First-principles data

* Bi$_{4}$Se$_{3}$S$_{5}$ (space group Cm): rMS-RPBEl (remark: doubtful: it includes the strain energy of another functional's geometry) formation energy referenced to the C2/m phases of BiSe$_{2}$ and BiS$_{2}$ 7.136 meV atom⁻¹